First-principles data

formula, space group, functional, result
Be3(AsO4)2, C2/c, HSE06 hybrid DFT, calculated Eg (direct) 6.54 eV; calculated energy gap including spin-orbit interaction 6.43 eV
Tb₃Co₂Ge₄, "C2/m, monoclinic", r2SCAN meta-GGA, average Bader volume of Tb 17.2 Å³; average Bader volume of Co 14.6 Å³; average Bader volume of Ge 22.2 Å³